{"formula": "amorphous Ga-Zn oxide (Ga:Zn = 1:2)", "case": "O atom (neighbours Zn at 1.93 Å (which has 4 O), Zn at 1.97 Å (4 O), Zn at 2.02 Å (4 O), Ga at 2.07 Å (5 O)), defect-free, quenched sample 7, 1 eV broadening, energy scale calibrated to ZnO's measured peak", "xc": "r2SCAN with half a core hole", "remark": "such values missed their lab check; a learned potential made the glass", "onset energy of the oxygen K-edge NEXAFS spectrum at the 0.25 Mb level [eV]": 532.32, "absorption-weighted mean photon energy ⟨E⟩ at the O K edge from 528 to 548 eV [eV]": 538.92, "O K-edge NEXAFS peak position (1st of 3) [eV]": 534.2, "E_peak (O K-edge XAS, 2nd of 3 peaks) [eV]": 536.4, "hν at O K-edge XAS peak 3 of 3 [eV]": 539.0}
{"formula": "intermediate of the gas-phase ligand exchange Rh(hfac)(CO)2 + AlCl3 → RhCl(CO)2 + Al(hfac)Cl2", "case": "singlet, with both the old and the new bonds; hfac: hexafluoroacetylacetonate", "xc": "ωB97X-D3(BJ)", "Al-O internuclear distance for the bond formed in going from reactants to products [Å]": 1.79, "MBO of the Al–O bond that forms in the reaction": 0.77}
{"formula": "amorphous In-Ga-O with In:Ga = 1:5", "case": "O atom (bonded to 2 In and 2 Ga; 2.59 Å from the defect) at interstitial H (charge -1; as H on metal; nearest metals Ga at 1.6 Å, Ga at 2.3 Å, Ga at 2.4 Å, Ga at 2.9 Å and In at 3.2 Å)", "xc": "r²SCAN", "remark": "such values missed their lab check; a learned potential made the glass; usually not the lowest form at this charge", "electric quadrupole coupling constant C_Q of the O-17 nucleus [MHz]": -3.18, "EFG asymmetry parameter η": 0.86}
{"formula": "reaction Ti(CH3NCH2)(N(CH3)2)* → Ti(N(CH3)2)* + CH3NCH2* on Al-terminated Al3Ti(110) precovered with 8.6 C per nm²", "case": "periodic surface cell of 1.4 square nanometres", "xc": "rev-vdW-DF2", "remark": "this method missed its lab check on clean surfaces' barriers; the surface itself rearranges; the layer rearranges into a higher form than its reference, and a lower one may exist; the layer has a lower arrangement that the search missed; the barrier may be too high, as the path starts above the reactants' lowest state; may include a further rebuilding of the surface", "reaction barrier measured from the adsorbed reactant [eV]": 1.62}
{"formula": "rhombohedral lanthanum aluminate", "case": "boron on the oxygen site (B_O)", "xc": "DD-RSH-CAM", "nearest-neighbour B–Al distance, charge state -1 [Å]": 2.04, "B off-site displacement, q = -1 [Å]": 0.02, "nearest-neighbour B–Al distance, charge state -2 [Å]": 2.02, "B off-site displacement, q = -2 [Å]": 0.04, "nearest-neighbour B–Al distance, charge state -3 [Å]": 1.99, "B off-site displacement, q = -3 [Å]": 0.02}
{"formula": "gallium antimonide", "case": "zinc–hydrogen complex (Zn_Ga–H_i), charge 0, C3v symmetry, local vibrational mode: the highest of 2, mainly a stretch of Sb-H", "xc": "HSE06 at r2SCAN's lattice", "remark": "rough, as the stretch pulls hard on its neighbours", "harmonic vibrational frequency (64-site supercell, single k-point) [cm^-1]": 1924}
{"formula": "GaN(0001), with three F for every four top Ga atoms", "case": "ligand transfer F* + SiCl2(CH3)2 → Cl* + SiFCl(CH3)2, which hands Cl to a top Ga atom (originally bonded to 3 N and 3 F), 1.40 nm² cell", "xc": "ωB97M-V//r2SCAN+rVV10", "remark": "r2SCAN+rVV10 missed its lab check on barriers; a higher saddle may lie on the way; other bonds change too; the polar slab has an unscreened field", "barrier height measured from the adsorbed state [eV]": 0.34, "apparent activation barrier relative to the separated reactants [eV]": -1.03, "reverse activation barrier relative to the adsorbed products [eV]": 1.17, "overall barrier including desorption (largest rise from any state to a later one) [eV]": 1.38}
{"formula": "InN(000-1) with adsorbed H", "case": "reaction InCH3(g) + H* → InH(CH3)* (insertion in a surface bond) at a surface N atom, three-quarters of the surface atoms H-terminated, A = 1.30 nm² per cell", "xc": "transition-state theory on rev-vdW-DF2//r2SCAN+rVV10", "remark": "not checked against measurements", "decadic logarithm of the rate per available site in 1/s, from the gas phase over the barrier, at 1 Torr and 400 °C": 0.0, "decadic logarithm of the rate per available site in 1/s, from the gas phase over the barrier, at 1 Torr and 550 °C": 0.5, "decadic logarithm of the rate per available site in 1/s, from the gas phase over the barrier, at 1 Torr and 700 °C": 0.9, "log10 of the rate coefficient in s⁻¹ for crossing the barrier out of the adsorbed state at 400 °C": 2.2, "log10 of the rate coefficient in s⁻¹ for crossing the barrier out of the adsorbed state at 550 °C": 4.2, "log10 of the rate coefficient in s⁻¹ for crossing the barrier out of the adsorbed state at 700 °C": 5.6}
{"formula": "germanium", "case": "vacancy–hydrogen complex (V_Ge–H_i), at the measured lattice, charge 0, spin 1/2, about Cs symmetry, nucleus: Ge with 3 Ge at 2.46 to 2.55 Å and 1 H at 2.72 Å, 3.57 Å from the atom with the most spin, mean of 2 alike", "xc": "HSE", "remark": "probably depends on the cell's size; sensitive to the k-mesh", "site spin magnetisation (Voronoi-cell integration) [electrons]": 0.044, "PAW-sphere s spin population of the atom [electrons]": 0.009, "local p-channel spin population (PAW-sphere projection) [electrons]": 0.017, "atomic d spin population ρd (PAW sphere) [electrons]": 0.002}
{"formula": "hydroxylated bixbyite In2O3(111) surface with 3.4 bridging OH groups per nm²", "case": "surface O atom (bonded to In, and to Sn of the adsorbate; accepting an H bond from O; 0.7 Å above the adsorbate-free surface's top heavy atom) beside the adsorbed product of the step O-H* + Sn(NMe2)4 → O-Sn(NMe2)3* + HNMe2, 0.56 nm⁻² coverage", "xc": "r2SCAN+rVV10", "remark": "the product may have lower forms", "O-In bond distance [Å]": 2.11, "oxygen–tin bond distance to the adsorbate [Å]": 1.92, "H-to-acceptor distance in the hydrogen bond received from oxygen [Å]": 1.95}
{"formula": "ferroelectric HfO2 (space group Pca2_1) doped with lanthanum at 12.5% of the cation sites in clusters of neighboring atoms and compensated by vacancies at 3.12% of the oxygen sites", "case": "polarization flipped uniformly in a stress-free Hf28La4O62 cell, Pbcm route with oxygen moving to the other side of the cation planes", "xc": "r²SCAN", "remark": "not checked against measurements; the polar phase is strongly distorted", "polarization switching barrier [meV per formula unit]": 238.1, "energy difference between the reversed and initial states at fixed dopant positions [meV per formula unit]": 0.1, "Ps along c (ΔP/2) [μC cm⁻²]": 81.0}
{"formula": "regular Si-O bond near the interface of SiO2 on Si(001)", "case": "0.7 Å into the amorphous SiO2 from interface 1, total charge 0, reaction: among the atoms of Si-O + HF, a step that breaks F-H and forms Si-F and O-H", "xc": "HISS + transition-state theory with a kT/h prefactor", "remark": "one path at one site in one model; a more direct path may be much lower; the reactants have a lower arrangement; not checked against measurements", "order of magnitude, log10(k/s⁻¹), of the forward rate with zero-point vibrational energy correction at 125 °C": 1.6, "order of magnitude, log10(k/s⁻¹), of the forward rate with zero-point vibrational energy correction at 400 °C": 6.5}